Simulation summary

- substitutional N at the O site in amorphous InGaZnO₄ quenched at 3 K/ps, in place of an O atom that had three In neighbors at 2.06, 2.09 and 2.10 Å, Fermi level at the bottom of the conduction band, with 1/2 N₂ and 1/2 O₂ as references: HISS (remark: a learned potential made the glass; not checked against measurements, and a related check on crystals missed; one site in one model) formation energy in charge state +1 6.52 eV, formation energy in charge state -1 4.15 eV
- reaction MoOCl4* + SiH3* → MoOCl3* + SiH3Cl* on Mo/Si-terminated tetragonal MoSi2(110): r2SCAN+rVV10//rev-vdW-DF2 (remark: the same calculation in rev-vdW-DF2 missed its lab check; the barrier may be too low, as DFT didn't follow the whole path) Ea relative to separately adsorbed reactants 0.28 eV
- adsorbed NH₃ on an isolated S-deficient MoS₂ monolayer, one out of every 16 upper-face S atoms being absent, 0.72 intact molecules per nm²: r2SCAN+rVV10 surface distortion energy 0.42 eV, adsorbate deformation energy 0.01 eV, interaction energy of adsorbate and substrate frozen in their adsorbed geometries -0.71 eV, Ec^nl contribution to E_ads -0.20 eV, ΔZPVE upon adsorption 0.13 eV, highest harmonic ν̃ of the adsorbate 3479 1/cm
- Si₀.₅Ge₀.₅(100) (2×1) reconstruction with one Cl on each atom of the dimers, etch step (*Si)2(*SiCl)GeCl + HCl(g) → (*Si)2GeCl2 + *SiHCl (HCl breaking the Ge-Si dimer bond), site with one Ge atom initially bonded to one Cl (2.16 Å) and three Si (2.40, 2.41, 2.46 Å), 1.22 nm² surface cell: r2SCAN+rVV10 (remark: one random arrangement of the alloy) zero-point correction to the activation barrier from the adsorbed state -0.06 eV, zero-point correction to the apparent activation barrier, measured from the separated reactants -0.03 eV, ZPE contribution to the adsorption energy of the unreacted adsorbed state 0.03 eV, ZPE correction to the reaction energy (separated reactants → product) 0.07 eV
- amorphous multicomponent oxide with In, Ga and Zn cations in a mole ratio of 1:3:6, O atom (neighbours Ga at 1.79 Å (which has 4 O), Zn at 1.89 Å (4 O), Zn at 1.92 Å (3 O); 2.54 Å from the defect) at interstitial H (charge -1; as H on metal; nearest metals Zn at 1.7 Å, Zn at 1.7 Å, Ga at 2.6 Å, Zn at 2.7 Å and Ga at 3.0 Å): r2SCAN ΔSCF (remark: not checked against measurements; a learned potential made the glass; usually not the lowest form at this charge; without the cell's charged background, about 0.2 eV higher per unit of positive charge) O 1s XPS binding energy shift vs. the mean over O atoms in the defect-free film -0.20 eV
- SiO₂/Si(001) interface at a compressive biaxial strain of 1.5%, Si atom (bonded to 3 O at 1.61 to 1.63 Å and 1 Si at 2.32 Å; 0.5 Å into the Si from the interface) in a stack: PBEsol ΔSCF on HSE06 geometries (remark: atoms' shifts narrowly missed their lab check; one small model of the interface; the frozen core made Si's shifts 12% too large in test molecules) Si 2p binding energy shift relative to the average inside the Si layer 2.03 eV, initial-state contribution to the Si 2p core-level shift relative to the mean line inside the Si 0.90 eV, Si 2p final-state shift vs. the mean BE inside the Si layer 1.13 eV
- gas-phase reaction Zr(OMe)4 + H2O → Zr(OH)(OMe)3 + MeOH: transition-state theory on ωB97M-V//PBE0-D3(BJ) (remark: not checked against measurements; the saddle lies below the separated products; the reactants first form a complex; the barrier from the reactants' complex may be much higher) log10(k′/s⁻¹), with k′ the pseudo-first-order rate constant at 100 Pa co-reactant and 200 °C 3.5, log10(k′/s⁻¹), with k′ the pseudo-first-order rate constant at 100 Pa co-reactant and 300 °C 3.5, log10(k′/s⁻¹), with k′ the pseudo-first-order rate constant at 100 Pa co-reactant and 400 °C 3.5
- hydroxyl-covered monoclinic ZrO₂(-111) with a bridging OH density of 4.5 × 10¹⁴ cm⁻², C atom (in C5H9O2; bonded to 3 H and C; one of 3 alike) of reacted tBuCOOH (split into C5H9O2 (on Zr) and H (on O)), adsorbate coverage of 0.75 per nm²: r2SCAN ΔSCF on r2SCAN+rVV10 geometries (remark: not checked against measurements; other products may be lower) core-level C 1s binding-energy shift (relative to C bonded to 3 H and C in gaseous tBuCOOH) -0.91 eV, initial-state part of the C 1s shift (relative to C bonded to 3 H and C in gaseous tBuCOOH) -0.04 eV, final-state (screening) part of the C 1s shift (relative to C bonded to 3 H and C in gaseous tBuCOOH) -0.87 eV
- Rh substituting for Zr in amorphous ZrB₂, unweighted average over sites: DFT-r2SCAN (remark: a learned potential made the glass) Bader charge of Rh -0.38 e, VB(Rh) 17.4 Å³, magnetic moment of Rh 0.0 μB, first-neighbour distance of the Rh atom 2.19 Å
- the transition state in the aqueous oxidation of the Ge-H bond of GeH2(GeH3)-H (a cluster model of germanium) by H2O2, 3 further explicit waters, etchant at 1 mol/L, one-step oxidation; at this point: Ge-O forms, H-O forms, Ge-H breaks, O-O breaks and 4 H transfers: B3LYP-D4/C-PCM Ge–H_LG distance (LG: leaving group) 1.673 Å, imaginary frequency (absolute value) 858 1/cm, forming Ge–O bond distance 2.946 Å, angle between the incoming and leaving groups at the reaction center 8 °
- first transition state in the aqueous cleavage of the Si-Sb bond of SiH2(OH)-SbH2 (a cluster model of antimony-doped silicon) by water, 3 further explicit waters, in pure water, direct path with no adduct; at this point: Si-O forms, Si-Sb breaks and H transfer: B3LYP-D4/C-PCM Si–Sb_LG distance (LG: leaving group) 3.358 Å, imaginary frequency (absolute value) 586 1/cm, forming Si–O bond distance 1.725 Å, angle between the incoming and leaving groups at the reaction center 179 °
- clean Cu(111) surface, reaction BuSH → SH* + C4H9* (BuSH = butanethiol), simulation cell cross-section 0.88 nm²: RPBE//r2SCAN+rVV10 (remark: r2SCAN+rVV10 missed its lab check on barriers) Ea from the adsorbed state 1.10 eV, ETS relative to the separated reactants 1.32 eV
- amorphous multicomponent oxide with In, Ga and Zn cations in a mole ratio of 5:1:3, Zn atom (bonded to 4 O; 2.95 Å from the defect) at an O vacancy (charge 0; the missing O was bonded to 1 Ga and 2 Zn; nearest metals Ga at 1.6 Å, Zn at 1.7 Å, Zn at 1.7 Å, Zn at 3.0 Å and Zn at 3.2 Å): DFT-r2SCAN (remark: not checked against measurements; a learned potential made the glass; with the core hole its sign may differ) initial-state contribution to the Zn 1s binding energy shift from the average over Zn atoms in the defect-free film -0.06 eV, initial-state ΔBE(Zn 1s) vs. the same atom without the defect -0.03 eV
- cleavage of the Si–N bond in the silicon nitride model cluster Si(NHSiH₃)₃-NH₂ by aqueous OH⁻ in the presence of N(CH₃)₄⁺, extra explicit H2O: 3, etchant: 1 mol/L, preassociated, mechanism: associative: ωB97M-V/SMD//B3LYP-D4 (remark: this method missed its lab check) Gibbs free energy of the product complex relative to the separated reactants at 25 °C -59.7 kJ mol⁻¹
- corundum (aluminum oxide), point defect Sb_{Al}, charge +1, spin 1/2, about C3 symmetry, nucleus: O with 4 Al at 1.84 to 2.00 Å, 4.2 Å from the atom with the most spin, mean of 3 alike: DFT-HSE06 (remark: this charge is never the stable one) oxygen-17 hyperfine interaction tensor eigenvalue closest to zero -4.81 MHz, oxygen-17 hyperfine interaction tensor eigenvalue with the middle absolute value -4.87 MHz, ¹⁷O A-tensor eigenvalue of largest magnitude -8.52 MHz, core contribution to the ¹⁷O Fermi contact term 0.81 MHz
- hexagonal wurtzite AlN having Zn on 12.5% of its cation sites and compensating vacancies on 4.17% of its N sites, zero pressure, one Al₄₂Zn₆N₄₆ SQS, single-domain state: r2SCAN+rVV10 (remark: not checked against measurements) piezoelectric modulus e33 1.45 C/m2, piezoelectric modulus e31 -0.55 C/m2, piezoelectric modulus e15 -0.32 C/m2, substrate-clamped piezoelectric coefficient (e31,f) -0.99 C/m2
- clean AlN(10-10) surface, C atom (in C3H7O; bonded to 3 H and C; C-C 1.54 Å) of reacted iPrOH (split into C3H7O (on Al) and H (on N)), adsorbate coverage of 1.08 per nm²: HSE06 ΔSCF on r2SCAN+rVV10 geometries (remark: its lab check passed, but had no case like this; other products may be lower) C 1s XPS binding energy referred to the vacuum level of the surface before adsorption and calibrated to a single measured peak 289.62 eV
- IrF₆_ads + SiCl₃_ads → IrF₅_ads + SiCl₃F_ads over IrSi(011) with Si termination (cell axes b < a < c): rev-vdW-DF2 (remark: this method missed its lab check; only an estimate, as no saddle converged; further bonds break past the saddle) Ea relative to separately adsorbed reactants 0.21 eV
- diamond-structure Ge (Fd-3m) in which As replaces 1.85% of the atoms (N_As = 8.1×10²⁰ cm⁻³), periodic dopants in charge state q = 0, undoped lattice parameters from r2SCAN: DFT-r2SCAN (remark: not checked against measurements; rough, as the carriers share unlike valleys) theoretical change in Eg due only to the lattice strain from the dopants -0.021 eV
- the gas-phase dissociation InHCl2⁺ → InHCl⁺ + Cl: ωB97M-V//ωB97X-D3(BJ) (remark: not checked against measurements) E_diss at 0 K 0.78 eV
- gaseous Ge(vinyl)2, name: divinylgermanium: ωB97M-V//ωB97X-D3(BJ) (remark: not checked against measurements) vertical ionisation energy (VIE) 8.33 eV, adiabatic ionization energy (AIE) 7.85 eV, EA (vertical) 0.75 eV, adiabatic electron affinity (AEA) 0.91 eV, vertical detachment energy of the anion 0.92 eV
- reaction Rh(cod)(Cp)* → Rh(cod)* + (Cp)* on Rh(211), cod: 1,5-cyclooctadiene: harmonic transition-state theory on r2SCAN+rVV10//rev-vdW-DF2 (remark: the same calculation in rev-vdW-DF2 missed its lab check on barriers; the slab's lower magnetic state isn't used) log₁₀ of the forward rate constant kf (s⁻¹) at 200 °C 10.2, log₁₀ of the forward rate constant kf (s⁻¹) at 300 °C 10.7, log₁₀ of the forward rate constant kf (s⁻¹) at 400 °C 11.1, log10 of the reverse reaction rate per site in s⁻¹ at unit coverages and 300 °C -4.2, log10 γ at 300 °C, γ = reaction probability per gas-surface collision 0.0
- zinc-blende GaP in F-43m, W on Ga's site, net spin 1 μB at charge 0 and 0 μB at charge -1: DFT-HSE06 (remark: such values missed their lab check) luminescence band width at 0 K for capture of an electron by the defect with charge 0 0.12 eV, emission linewidth at 0 K for hole capture by the -1 charge state 0.12 eV
- reaction chain-C6* → CCCC* + C2* on Si-terminated C54-TiSi2(111), chain-C6: a chain of bare carbon atoms: harmonic transition-state theory on optB88-vdW//rev-vdW-DF2 (remark: the same calculation in rev-vdW-DF2 missed its lab check on barriers; the surface itself rearranges) log₁₀ of the forward rate constant kf (s⁻¹) at 200 °C 4.6, log₁₀ of the forward rate constant kf (s⁻¹) at 300 °C 6.1, log₁₀ of the forward rate constant kf (s⁻¹) at 400 °C 7.3, log10 of the reverse reaction rate per site in s⁻¹ at unit coverages and 300 °C 10.5
- SiO2 on the polar faces of GaN, O atom (bonded to 1 H at 0.98 Å, 1 Si at 1.68 Å and 1 Ga at 1.92 Å; bonded to the added H; 2.9 Å into the amorphous SiO2 from the interface at the N face (000-1) of GaN) at interstitial H (charge +1; 3.6 Å into the amorphous SiO2 from the interface at the N face (000-1) of GaN) in a stack: r2SCAN ΔSCF on HSE06 geometries (remark: atoms' shifts narrowly missed their lab check; one small model of the interface) ΔEB(O 1s) referenced to the average line position inside the a-SiO₂ layer without the defect 1.90 eV
- CoSi in P213, free-standing 0.65 nm diameter [100] nanowire, 14 atoms per repeat, as Co7Si7, 300 K, current along the wire: RPBE on rescaled r2SCAN geometries (remark: not checked against measurements; partly reconstructed from the ideal cut) conductance in the ballistic limit 2.64 G₀, ballistic conductance per unit area 0.590 ×10¹⁵ S/m², Sharvin conductance per unit area relative to the bulk value 7.83, fraction of bulk conductivity at the same constant scattering time 11.0, percentage of ballistic conductance carried by majority-spin electrons 53 %
- α-quartz silica in P3₂21, C_{O}–Ga_{Si} center, charge -1, spin 1, about C1 symmetry, nucleus: Si with 3 O at 1.62 to 1.63 Å and 1 C at 1.77 Å, 1.77 Å from the atom with the most spin: DFT-HSE06 Voronoi atomic spin population ρ 0.072 electrons, Ns↑ − Ns↓ in the atom's PAW sphere -0.004 electrons, p-projected spin magnetization within the atom's PAW sphere 0.003 electrons, d contribution to the site's PAW-sphere spin magnetisation 0.025 electrons
- clean Si(001)-2×1, reaction SiH2Cl2(g) → SiHCl2* + H* (dissociative adsorption; SiHCl2 goes to the Sn atom and H to the Si atom) at the two atoms of one dimer (bare Si and bare Sn), 2.36 nm² cell: RPBE//r2SCAN+rVV10 (remark: not checked against measurements) E_ads of the unreacted molecule (negative = bound) 0.16 eV, E_rxn at the most stable site found (product vs. separated reactants) -0.87 eV
- the gas-phase dissociation Hf(NMe2)2(NEtMe) → Hf(NMe2)2 + NEtMe: r2SCAN-D4//ωB97X-D3(BJ) (remark: not checked against measurements) bond dissociation energy D_0 3.89 eV
- gaseous TaCl4(StBu)⁻, doublet, anion of: (tert-butanethiolato)tetrachlorotantalum: ωB97X-D3(BJ) maximum Hirshfeld atomic spin population for Cl 0.07, Hirshfeld spin population on the tert-butanethiolato ligand 0.10
- gaseous Al(hfac)⁻, doublet, anion of: (hexafluoroacetylacetonato)aluminium: ωB97X-D3(BJ) net Hirshfeld charge on the Al atom 0.01 e, Hirshfeld charge on the hexafluoroacetylacetonato ligand -1.01 e, Hirshfeld spin population on the Al atom 0.02, Hirshfeld spin population on the hexafluoroacetylacetonato ligand 0.98
- zirconium at the Σ3 (110) twist boundary in body-centered cubic molybdenum, most stable site, solute coverage of 1 atom per 0.84 nm²: DFT-r2SCAN shortest Zr-Mo distance from the solute 2.79 Å, q_Bader of the Zr solute 1.21 e, Voronoi cell volume of the Zr solute 17.0 Å³